First-principles data

CeRhZn (space group Pnma, #62), non-spin-polarized
functional: r2SCAN meta-GGA
density ρ: 8.96 g/cm^3
cohesive energy: 4.32 eV/atom
D(E_F): 1.09 per eV per atom

SrLaCrO4 (space group I4mm)
functional: r2SCAN meta-GGA
density ρ: 6.13 g/cm^3
E_compound − E_competing phases: -24 meV atom⁻¹
cohesive energy: 6.09 eV/atom

MgZn2Sb2 (space group P-3m1, #164), non-spin-polarized
functional: r2SCAN meta-GGA
density ρ: 5.65 g/cm^3
cohesive energy: 2.14 eV/atom
D(E_F): 0.11 per eV per atom

Ba2CaPbH2 (space group Cmcm, #63)
functional: GGA-PBE
density ρ: 4.83 g/cm^3
E_compound − E_competing phases: 25 meV atom⁻¹
cohesive energy: 2.73 eV/atom

YScH2Br4 (space group Pm)
functional: r2SCAN+rVV10
density ρ: 4.57 g/cm^3
E_compound − E_competing phases: 11 meV atom⁻¹
cohesive energy: 4.03 eV/atom

Ba2P (space group Fd-3m, #227)
functional: r2SCAN+rVV10
density ρ: 3.46 g/cm^3
E_compound − E_competing phases: 41 meV atom⁻¹
cohesive energy: 3.68 eV/atom
D(E_F): 0.41 per eV per atom

RbYTe2 (space group P63/mmc)
functional: r2SCAN meta-GGA
density ρ: 4.74 g/cm^3
E_compound − E_competing phases: -127 meV atom⁻¹
cohesive energy: 4.01 eV/atom

Sb2Te3 (space group C2/m, #12)
functional: r2SCAN+rVV10
density ρ: 6.25 g/cm^3
E_compound − E_competing phases: 35 meV atom⁻¹
cohesive energy: 2.71 eV/atom
experimental value: Sb2Te3 (R-3m): cohesive energy = 2.53 eV per atom (heats of formation); Sb2Te3 (tetradymite, R-3m): density = 6.44 g/cm³

TlSe-type TlInS2
functional: r2SCAN meta-GGA
density ρ: 6.09 g/cm^3
E_compound − E_competing phases: 18 meV atom⁻¹
cohesive energy: 3.27 eV/atom

AgV2O2F5 (space group I4/mmm)
functional: r2SCAN+rVV10
density ρ: 4.76 g/cm^3
cohesive energy: 4.93 eV/atom

AgAuOF2 (space group Pnma, #62)
functional: GGA-PBE
density ρ: 7.19 g/cm^3
E_compound − E_competing phases: 30 meV atom⁻¹
cohesive energy: 2.90 eV/atom

BaSrF4 (space group P4/mmm, #123)
functional: r2SCAN meta-GGA
density ρ: 4.64 g/cm^3
E_compound − E_competing phases: 16 meV atom⁻¹
cohesive energy: 5.42 eV/atom